Compound, System, Theory, Remark, Quadrupole coupling C_Q of ¹¹⁵In [MHz]
InGaZnO4 with an amorphous structure, "In atom (bonded to 5 O; 2.55 Å from the defect) at interstitial H (charge +1; as a hydroxyl; nearest metals Ga at 2.3 Å, Zn at 2.5 Å, Zn at 2.5 Å, In at 2.6 Å and Zn at 2.7 Å)", LAK on r²SCAN geometries, "such values missed their lab check, which had only other elements; a learned potential made the glass", 185